DFT results

Ti3Zn3O in Fd-3m, (331) surface
functional: r²SCAN+rVV10
γ_surf: 2.21 J/m^2